DFT (r2SCAN) run on tetragonal Yb7Pb3O2 (I4/mmm) finished: mass density = 10.61 g/cm³, decomposition energy ΔEd (compound minus competing phases) = 0 meV atom⁻¹, E_coh = 3.91 eV/atom, density of states at the Fermi energy = 2.06 per eV per atom
DFT-PBE run on hexagonal ZrRe3B4 (P63/m) finished: mass density = 13.16 g/cm³, decomposition energy ΔEd (compound minus competing phases) = 147 meV atom⁻¹, E_coh = 7.25 eV/atom, density of states at the Fermi energy = 0.38 per eV per atom
DFT-PBE run on tetragonal HfTaIr (P4/nmm) finished: mass density = 16.24 g/cm³, decomposition energy ΔEd (compound minus competing phases) = 234 meV atom⁻¹, E_coh = 7.72 eV/atom, density of states at the Fermi energy = 1.32 per eV per atom
r2SCAN+D3 run on orthorhombic NaAlSi5 (Cmc21) finished: mass density = 2.27 g/cm³, decomposition energy ΔEd (compound minus competing phases) = 62 meV atom⁻¹
DFT (r2SCAN) run on CaAuP (P63/mmc) finished: mass density = 7.12 g/cm³, decomposition energy ΔEd (compound minus competing phases) = 9 meV atom⁻¹, E_coh = 3.97 eV/atom, density of states at the Fermi energy = 0.16 per eV per atom
r2SCAN+U run on hexagonal cobalt(II) oxide (CoO) (P63/mmc) finished: mass density = 6.39 g/cm³, decomposition energy ΔEd (compound minus competing phases) = 81 meV atom⁻¹ [measured: CoO (Fm-3m): density 6.438 g/cm³ (298 K)]
DFT (r2SCAN) run on cubic Zr6Fe14Co8Zn (Fm-3m) finished: mass density = 7.77 g/cm³, decomposition energy ΔEd (compound minus competing phases) = 53 meV atom⁻¹, E_coh = 4.96 eV/atom, density of states at the Fermi energy = 0.92 per eV per atom
r2SCAN+rVV10 run on monoclinic GdBi2O4(IO3) (Cm) finished: mass density = 7.87 g/cm³, decomposition energy ΔEd (compound minus competing phases) = 18 meV atom⁻¹, E_coh = 4.43 eV/atom
DFT (r2SCAN) run on orthorhombic Ba3Ti2O7 (Fmm2) finished: mass density = 5.96 g/cm³, decomposition energy ΔEd (compound minus competing phases) = 5 meV atom⁻¹, E_coh = 6.28 eV/atom
r2SCAN+U run on orthorhombic KTb2NiO5 (Pnma) finished: mass density = 6.86 g/cm³, decomposition energy ΔEd (compound minus competing phases) = 39 meV atom⁻¹
r2SCAN+rVV10 run on tetragonal CsAgSiCl6 (P-421m) finished: mass density = 3.12 g/cm³, decomposition energy ΔEd (compound minus competing phases) = 21 meV atom⁻¹, E_coh = 3.34 eV/atom
DFT (r2SCAN) run on trigonal cesium lithium sulfate (CsLiSO4) (P31c) finished: mass density = 3.42 g/cm³, decomposition energy ΔEd (compound minus competing phases) = 10 meV atom⁻¹, E_coh = 4.42 eV/atom